Computed values

SrScAg5 (I-4m2); PBEsol; mean density of states in a window of roughly ±0.2 eV centred on EF 0.551 states/eV per atom; modulus of rigidity (Hill average) 24.09 GPa; E_VRH 65.27 GPa; C11 114.7 GPa; C12 65.93 GPa; C13 44.58 GPa
Lu3Ag2Al (P-3m1), at the lattice parameters of Y3Ag2Al; PBEsol; mean density of states in a window of roughly ±0.2 eV centred on EF 0.684 states/eV per atom; Drude plasma energy ħω_p averaged over directions 3.718 eV; Drude ħω_p (ab-plane component) 3.887 eV; ωp ∥ c 3.353 eV; ρ × λ (directional average) 15.11 10⁻¹⁶ Ω m²; ρλ figure of merit for basal-plane transport 13.81 10⁻¹⁶ Ω m²
SrCu2Ge (R-3m), at the lattice parameters of SrCu2Sn; N12; mean density of states in a window of roughly ±0.2 eV centred on EF 0.260 states/eV per atom; mean Fermi speed 6.939 10⁵ m/s
SrPt3In2 (P6/mmm), at the lattice parameters of SrPt3Al2; HSE06 (remark: doubtful); mean density of states in a window of roughly ±0.2 eV centred on EF 0.266 states/eV per atom
Ba3ZnO (Pm-3m); r2SCAN; mean density of states in a window of roughly ±0.2 eV centred on EF 0.940 states/eV per atom; Drude plasma energy ħω_p averaged over directions 3.538 eV; ρ × λ (directional average) 18.12 10⁻¹⁶ Ω m²
Hf2GaC (P63/mmc); HSE06; mean density of states in a window of roughly ±0.2 eV centred on EF 0.214 states/eV per atom; modulus of rigidity (Hill average) 115.8 GPa; E_VRH 275.9 GPa; C11 323.5 GPa; C12 68.74 GPa; C13 70.89 GPa
TaAu2Al (P63/mmc); r2SCAN; mean density of states in a window of roughly ±0.2 eV centred on EF 0.464 states/eV per atom
1T-PdSe2 (P-3m1), +2.25% shear strain between [0001] and [1-100]; LDA; mean density of states in a window of roughly ±0.2 eV centred on EF 0.413 states/eV per atom; mean Fermi speed 5.172 10⁵ m/s; strain energy 0.929 meV/atom; tangential stress 0.808 GPa